DFT results

When the aqueous cleavage of the Si-H bond of Si(OH)-H on an edge of a ten-atom cage cut from silicon and capped with H, as on a (100) face (a cluster model of silicon) by acid hydrolysis with H3O⁺ (3 further explicit waters, etchant at 1 mol/L, direct path with no adduct) is calculated with B3LYP-D4/C-PCM (remark: this method missed its lab check; probably too high, as the hydronium must stay beside the bond), the Gibbs energy rise at 25 °C (between the two points that set ωB97M-V's barrier) is 135.2 kJ/mol.
We ran B3LYP-D4/C-PCM on the In(OH)2(H2O)-PH2 + H2O2 reaction in water (In–P bond oxidation, cluster model of InP) (1 M etchant, +4 explicit H2O, multi-step oxidation) (remark: this method missed its lab check; B3LYP-D4 and ωB97M-V disagree, so the saddle may be misplaced; the metal has fewer neighbors than in many solids, so may react far more easily than its film; the metal may hold too few waters; ωB97M-V's barriers on metals are below measured ones) and found that its Gibbs energy rise at 25 °C (between the two points that set ωB97M-V's barrier) is 86.5 kJ/mol.
We ran B3LYP-D4/C-PCM on the aqueous cleavage of the Si-O bond of Si(OSiH3)F2-OSiH3 (a cluster model of SiO2) by OH⁻ (no further explicit waters, etchant at 1 mol/L, associative path) (remark: this method missed its lab check; with so few waters the barrier may be far off) and found that its Gibbs energy rise at 25 °C (between the two points that set ωB97M-V's barrier) is 68.7 kJ/mol.
We ran B3LYP-D4/C-PCM on OH⁻-mediated Si–N bond breaking in the Si(OH)3-NHSiH3 cluster model of silicon nitride in water (2 additional explicit water molecules, 1 M etchant, associative mechanism) (remark: this method missed its lab check; ωB97M-V's Si-N barriers are far below those from measured etch rates) and found that its Gibbs energy rise at 25 °C (between the two points that set ωB97M-V's barrier) is 73.2 kJ/mol.
We ran B3LYP-D4/C-PCM on Si–N bond cleavage by H3PO4 at SiF2-NH in the SiF2NH(SiH2NH)3 ring (silicon nitride cluster model) in aqueous solution (3 additional explicit water molecules, 1 M etchant, associative mechanism) (remark: this method missed its lab check; ωB97M-V's Si-N barriers are far below those from measured etch rates) and found that its Gibbs energy rise at 25 °C (between the two points that set ωB97M-V's barrier) is 50.3 kJ/mol.
We ran B3LYP-D4/C-PCM on Si–Si bond breaking by F⁻ attack on SiF3-SiH2SiH3 in water (cluster model for Si) (3 additional explicit water molecules, 1 M etchant, associative mechanism) (remark: this method missed its lab check) and found that its Gibbs energy rise at 25 °C (between the two points that set ωB97M-V's barrier) is 88.1 kJ/mol.
When neutral hydrolysis of the Hf–N bond of Hf(OH)3-NHHf(OH)3 (a model cluster for the oxidized hafnium nitride surface) in water (hydrolysis pathway, in pure water, 3 extra water molecules treated explicitly) is calculated with B3LYP-D4/C-PCM (remark: this method missed its lab check; the metal has fewer neighbors than in many solids, so may react far more easily than its film; the metal may hold too few waters; ωB97M-V's barriers on metals are below measured ones; forms with a further bridge, which can be much lower, were left out), the Gibbs energy rise at 25 °C (between the two points that set ωB97M-V's barrier) is 57.3 kJ/mol.
When the aqueous cleavage of the Si-O bond of Si(OH)3-OCH3 (a cluster model of deposited SiO2) by water (helped by H3PO4) (3 additional explicit water molecules, 1 M etchant, associative mechanism) is calculated with B3LYP-D4/C-PCM (remark: this method missed its lab check), the Gibbs energy rise at 25 °C (between the two points that set ωB97M-V's barrier) is 64.6 kJ/mol.
When HF2⁻-mediated Sn–O bond scission in the SnO2 model cluster Sn(OH)F2-OSn(OH)3 in water (1 M etchant, 3 more waters treated explicitly, bond from the metal to the incoming group forms first) is calculated with B3LYP-D4/C-PCM (remark: this method missed its lab check; the metal has fewer neighbors than in many solids, so may react far more easily than its film; the metal may hold too few waters; ωB97M-V's barriers on metals are below measured ones; forms with a further bridge, which can be much lower, were left out), the Gibbs energy rise at 25 °C (between the two points that set ωB97M-V's barrier) is 84.7 kJ/mol.
When Si–Si bond oxidation by H2O2 in the presence of HCl in water (Si(SiH3)3-SiH3 cluster model of Si) (3 extra explicit H2O, preassociated etchant at 1 mol/L, concerted oxidation) is calculated with B3LYP-D4/C-PCM (remark: this method missed its lab check), the Gibbs energy rise at 25 °C (between the two points that set ωB97M-V's barrier) is 124.8 kJ/mol.
We ran B3LYP-D4/C-PCM on the aqueous cleavage of the Si-N bond of Si(OH)3-NH2 (a cluster model of silicon nitride) by H3PO4 (6 further explicit waters, etchant at 1 mol/L, associative path) (remark: this method missed its lab check; ωB97M-V's Si-N barriers are far below those from measured etch rates) and found that its Gibbs energy rise at 25 °C (between the two points that set ωB97M-V's barrier) is 16.1 kJ/mol.
We ran B3LYP-D4/C-PCM on the aqueous cleavage of the Si-Ge bond of SiH(GeH3)(OH)-GeH3 (a cluster model of SiGe) by HF with H3O⁺ (3 further explicit waters, etchant at 1 mol/L, its parts already together, associative path) (remark: this method missed its lab check; ωB97M-V's barriers for Ge and SiGe are far above those from measured etch rates) and found that its Gibbs energy rise at 25 °C (between the two points that set ωB97M-V's barrier) is 107.0 kJ/mol.
When acid attack by aqueous H3O⁺ on the silicon nitride model cluster Si(NH2)2(OH)-NHSiH3 with hydrolysis of its Si–N bond (4 additional explicit water molecules, 1 M etchant, associative mechanism) is calculated with B3LYP-D4/C-PCM (remark: this method missed its lab check; probably overstates the barrier, as another protonated group would leave first; ωB97M-V's Si-N barriers are far below those from measured etch rates), the Gibbs energy rise at 25 °C (between the two points that set ωB97M-V's barrier) is 70.2 kJ/mol.
When the aqueous oxidation of the Si-Sb bond of SiH2(OH)-SbH2 (a cluster model of antimony-doped silicon) by H2O2 with HF (3 extra explicit H2O, preassociated etchant at 1 mol/L, concerted oxidation) is calculated with B3LYP-D4/C-PCM (remark: this method missed its lab check), the Gibbs energy rise at 25 °C (between the two points that set ωB97M-V's barrier) is 84.4 kJ/mol.
We ran B3LYP-D4/C-PCM on Si–Si bond breaking by F⁻ attack on SiH(SiH3)2-SiH3 in water (cluster model for Si) (3 additional explicit water molecules, 1 M etchant, associative mechanism) (remark: this method missed its lab check) and found that its Gibbs energy rise at 25 °C (between the two points that set ωB97M-V's barrier) is 131.2 kJ/mol.
When H2F3⁻-mediated Si–N bond breaking in the Si(NH2)F2-NHSiH3 cluster model of silicon nitride in water (3 additional explicit water molecules, 1 M etchant, associative mechanism) is calculated with B3LYP-D4/C-PCM (remark: this method missed its lab check; another path, with a much lower barrier, may be taken instead; ωB97M-V's Si-N barriers are far below those from measured etch rates), the Gibbs energy rise at 25 °C (between the two points that set ωB97M-V's barrier) is 42.2 kJ/mol.
When HF2⁻-mediated Si–N bond breaking in the Si(NH2)3-NH2 cluster model of silicon nitride in water (1 further explicit water, etchant at 1 mol/L, associative path) is calculated with B3LYP-D4/C-PCM (remark: this method missed its lab check; with so few waters the barrier may be far off; ωB97M-V's Si-N barriers are far below those from measured etch rates), the Gibbs energy rise at 25 °C (between the two points that set ωB97M-V's barrier) is 60.7 kJ/mol.
We ran B3LYP-D4/C-PCM on the aqueous cleavage of the Si-Si bond of Si(NH2)3-SiH3 (a cluster model of silicon-rich nitride) by water (in neat water with 3 additional explicit waters, associative route) (remark: this method missed its lab check) and found that its Gibbs energy rise at 25 °C (between the two points that set ωB97M-V's barrier) is 71.5 kJ/mol.
When the aqueous reaction in which F⁻ breaks the Ge-Ge bond of the Ge model cluster Ge(GeH3)(OH)2-GeH3 (1 further explicit water, etchant at 1 mol/L, associative path) is calculated with B3LYP-D4/C-PCM (remark: this method missed its lab check; with so few waters the barrier may be far off; ωB97M-V's barriers for Ge and SiGe are far above those from measured etch rates), the Gibbs energy rise at 25 °C (between the two points that set ωB97M-V's barrier) is 92.4 kJ/mol.
We ran B3LYP-D4/C-PCM on Si–Si bond oxidation by H2O2 in the presence of NH3 in water (SiH(SiH3)(OH)-SiH3 cluster model of Si) (microsolvated by 3 additional waters, 1 M etchant with its components preassociated, oxidation via a stepwise route) (remark: this method missed its lab check) and found that its Gibbs energy rise at 25 °C (between the two points that set ωB97M-V's barrier) is 52.2 kJ/mol.
When the aqueous cleavage of the Si-Si bond of SiF3-SiH2CH3 (a cluster model of carbon-doped silicon) by HF (3 further explicit waters, etchant at 1 mol/L, associative path) is calculated with B3LYP-D4/C-PCM (remark: this method missed its lab check), the Gibbs energy rise at 25 °C (between the two points that set ωB97M-V's barrier) is 139.4 kJ/mol.
We ran B3LYP-D4/C-PCM on the aqueous cleavage of the Ge-Ge bond of Ge(OH)2F-GeH3 (a cluster model of germanium) by water (3 further explicit waters, in pure water, associative path) (remark: this method missed its lab check; ωB97M-V's barriers for Ge and SiGe are far above those from measured etch rates) and found that its Gibbs energy rise at 25 °C (between the two points that set ωB97M-V's barrier) is 177.7 kJ/mol.
We ran B3LYP-D4/C-PCM on Si–Si bond cleavage by HF in water at the (100)-like SiH2-Si edge site of the H-terminated Si10 cage cluster (3 additional explicit water molecules, 1 M etchant, associative mechanism) (remark: this method missed its lab check; rough, as its top isn't a saddle) and found that its Gibbs energy rise at 25 °C (between the two points that set ωB97M-V's barrier) is 122.7 kJ/mol.
When the Si–H bond-breaking reaction of the model silicon cluster Si(SiH3)2F-H with NH2O⁻ in water (3 additional explicit water molecules, 1 M etchant, associative mechanism) is calculated with B3LYP-D4/C-PCM (remark: this method missed its lab check), the Gibbs energy rise at 25 °C (between the two points that set ωB97M-V's barrier) is 85.7 kJ/mol.